Sc8GeAs3Se4 in R-3m, no. 166
functional: r2SCAN
mean atoms-in-molecules (AIM) charge on Sc: 1.64 e
mean atoms-in-molecules (AIM) charge on Ge: -1.93 e
mean atoms-in-molecules (AIM) charge on As: -1.81 e
mean atoms-in-molecules (AIM) charge on Se: -1.45 e